Within HSE06, an O vacancy near the SiO2/Si0.5Ge0.5(001) interface, with Si0.5Ge0.5 strained to Si (5.7 Å into the amorphous SiO2 from interface 1, total charge 0, reaction: Si-Si + a free H atom → Si• + H-Si, or a bridge of H) (remark: one path at one site in one model; not checked against measurements) is found to have an E_initial (ref. neutral site + isolated H atom) of 0.03 eV, an ETS vs. neutral site + free H atom of 0.07 eV and a final-state energy relative to the neutral site and a free H atom of -1.69 eV.
Within r2SCAN, oxygen vacancy near the SiO2/Si(110) interface (2.6 Å into the amorphous SiO2 from interface 1, total charge 0, reaction: Si-Si + a free H atom → Si• + H-Si, or a bridge of H) (remark: one path at one site in one model; not checked against measurements) is found to have an E_initial (ref. neutral site + isolated H atom) of 0.05 eV and a final-state energy relative to the neutral site and a free H atom of -1.10 eV.